First-principles data

tetragonal Ce2Pd2In in No. 127 by DFT-r2SCAN -> density of states within about 0.2 eV of the Fermi level 1.431 states/eV per atom, largest spin moment on one atom 0.760 μB
orthorhombic MnCo in No. 51, (100) slab, 7.8 Å thick film by v2-sregTM -> density of states within about 0.2 eV of the Fermi level 1.400 states/eV per atom